First-principles data

According to LDA, CuNiLa₂O₆(11-20) surface (R-3, #148) (8.2 Å thin film) (remark: doubtful: it includes the strain energy of another functional's geometry) has a surface energy of 1.40 J m-2.
At the r2SCAN+SOC level, InCu₂Ba(11-20) surface (R-3m, #166) (6.7 Å thin film) shows a surface energy of 0.82 J m-2.
According to r²SCAN, the (101) surface of Zr4NiGa (P4/mcc) (6.1 Å film) has a surface energy of 1.78 J m-2.
According to vdW-DF, the (100) surface of La3NiCu3 (C2/m) (10.0 Å film) (remark: doubtful: it includes the strain energy of another functional's geometry) has a surface energy of 1.21 J m-2.